Mg₂ZrCu (#139)
functional: r2SCAN
shear modulus: 40 GPa
Young's modulus: 101 GPa

Pd₅PbP (#123)
functional: r2SCAN
shear modulus: 38 GPa
Young's modulus: 106 GPa

Ba₃Mo₂O₈ (#5)
functional: r²SCAN+U
shear modulus: 25 GPa
Young's modulus: 65 GPa

Pd₂Cu₅Al (#123)
functional: r2SCAN
shear modulus: 36 GPa
Young's modulus: 101 GPa

Ta₄FeGa (#124)
functional: r2SCAN
shear modulus: 117 GPa
Young's modulus: 294 GPa

LaAuTl2 (Cmcm)
functional: r²SCAN+rVV10
shear modulus: 23 GPa
Young's modulus: 62 GPa

SrRu3O9 (P6/mmm)
functional: r2SCAN
shear modulus: 89 GPa
Young's modulus: 229 GPa

MnAs₂O₆ (#162)
functional: r2SCAN
shear modulus: 75 GPa
Young's modulus: 194 GPa

Sc₅Ir₃ (#193)
functional: r2SCAN
shear modulus: 30 GPa
Young's modulus: 82 GPa

Nb₅Se₂ (#139)
functional: r²SCAN+rVV10
shear modulus: 29 GPa
Young's modulus: 78 GPa

HfNiSi₂ (#129)
functional: r2SCAN
shear modulus: 93 GPa
Young's modulus: 230 GPa

Mn16O31F (Fmm2)
functional: r²SCAN+U
shear modulus: 117 GPa
Young's modulus: 301 GPa

Ce2CdSb4 (P-4m2)
functional: r²SCAN+rVV10
shear modulus: 35 GPa
Young's modulus: 88 GPa

Ni₃AuSi₆ (#166)
functional: r2SCAN
shear modulus: 68 GPa
Young's modulus: 179 GPa

Ba₁₀Bi₄O₃ (#139)
functional: r²SCAN+rVV10
shear modulus: 21 GPa
Young's modulus: 53 GPa

CsPrZnTe3 (Cmcm)
functional: r²SCAN+rVV10
shear modulus: 12 GPa
Young's modulus: 30 GPa

Ag₃BiSe₃ (#162)
functional: r²SCAN+rVV10
shear modulus: 18 GPa
Young's modulus: 50 GPa

Pt₃Ag₂ (#166)
functional: r2SCAN
shear modulus: 59 GPa
Young's modulus: 161 GPa

Rh₅Pt₂ (#12)
functional: r2SCAN
shear modulus: 140 GPa
Young's modulus: 359 GPa

G-phase Ti₆Ni₁₆Ge₇
functional: r2SCAN
shear modulus: 91 GPa
Young's modulus: 237 GPa

pyrochlore Dy₂Sn₂O₇
functional: r2SCAN
shear modulus: 104 GPa
Young's modulus: 264 GPa

WGeAs (#12)
functional: r²SCAN+rVV10
shear modulus: 115 GPa
Young's modulus: 282 GPa

TcAs₄ (#2)
functional: r2SCAN
shear modulus: 79 GPa
Young's modulus: 193 GPa

RuZnB (Fddd)
functional: r²SCAN+rVV10
shear modulus: 37 GPa
Young's modulus: 104 GPa